a 2-atom Ru cluster on Cu(111), lowest flat-lying form / r2SCAN+rVV10 / shortest Ru-Ru distance within the cluster 2.30 Å / shortest distance to a surface Cu atom 2.45 Å / net Bader charge on the cluster 0.02 e / net Hirshfeld spin moment on the cluster 4.3 μB / adhesion energy against the free cluster frozen in this shape (positive if bound) 5.49 eV
a 4-atom Ru cluster on bare β-Mo2N(001), lowest flat-lying form / PBEsol / shortest Ru-Ru distance within the cluster 2.54 Å / shortest distance to a surface N atom 1.87 Å / net Bader charge on the cluster -1.53 e / net Hirshfeld spin moment on the cluster 0.0 μB / adhesion energy against the free cluster frozen in this shape (positive if bound) 17.67 eV
Ru_6/WC(0001)-W (clean surface, W-terminated), lowest heaped or upright form / r2SCAN+rVV10 / shortest Ru-Ru distance within the cluster 2.42 Å / shortest distance to a surface W atom 2.49 Å / net Bader charge on the cluster -2.02 e / net Hirshfeld spin moment on the cluster 4.4 μB / adhesion energy against the free cluster frozen in this shape (positive if bound) 19.59 eV
a 5-atom Ru cluster on Ir(111), lowest flat-lying form / r2SCAN+rVV10 / shortest Ru-Ru distance within the cluster 2.54 Å / shortest distance to a surface Ir atom 2.53 Å / net Bader charge on the cluster 0.80 e / net Hirshfeld spin moment on the cluster 0.0 μB / adhesion energy against the free cluster frozen in this shape (positive if bound) 15.35 eV
adsorbed Ru cluster of 4 atoms on alpha-cristobalite SiO<sub>2</sub> (101) having 4.9 NH<sub>2</sub> sites per nm², lowest flat-lying form / r2SCAN+rVV10 (remark: may include a change of the surface itself; the surface is metastable, as it has a lower form; the flat form isn't level) / shortest Ru-Ru distance within the cluster 2.23 Å / shortest distance to a surface N atom 2.21 Å / net Bader charge on the cluster -0.12 e / net Hirshfeld spin moment on the cluster 0.1 μB / adhesion energy against the free cluster frozen in this shape (positive if bound) 2.60 eV
supported Ru_2 cluster on bare c-TaN(100) with a distorted substrate, lowest flat-lying form / PBEsol (remark: a soft, vacancy-free slab, unlike the real crystal) / shortest Ru-Ru distance within the cluster 2.60 Å / shortest distance to a surface N atom 1.91 Å / net Bader charge on the cluster -0.71 e / net Hirshfeld spin moment on the cluster 0.0 μB / adhesion energy against the free cluster frozen in this shape (positive if bound) 8.41 eV
supported Ru_2 cluster on NH<sub>2</sub>- and NH-covered β-Si<sub>3</sub>N<sub>4</sub>(10-10) (4.5 and 4.5 per nm², respectively), lowest flat-lying form / r2SCAN+rVV10 (remark: a lower flat form between the capping groups may have been missed) / shortest Ru-Ru distance within the cluster 2.16 Å / shortest distance to a surface N atom 2.13 Å / net Bader charge on the cluster -0.13 e / net Hirshfeld spin moment on the cluster 3.9 μB / adhesion energy against the free cluster frozen in this shape (positive if bound) 2.35 eV
Ru(0001)-supported Ru6 cluster, lowest heaped or upright form / r2SCAN+rVV10 / shortest Ru-Ru distance within the cluster 2.37 Å / shortest distance to a surface Ru atom 2.45 Å / net Bader charge on the cluster 0.03 e / net Hirshfeld spin moment on the cluster 0.7 μB / adhesion energy against the free cluster frozen in this shape (positive if bound) 16.40 eV
adsorbed ruthenium cluster of 2 atoms on single-layer MoSe<sub>2</sub>, lowest flat-lying form / r2SCAN+rVV10 (remark: the flat form isn't level) / shortest Ru-Ru distance within the cluster 2.32 Å / shortest distance to a surface Se atom 2.33 Å / net Bader charge on the cluster 0.39 e / net Hirshfeld spin moment on the cluster 3.5 μB / adhesion energy against the free cluster frozen in this shape (positive if bound) 2.69 eV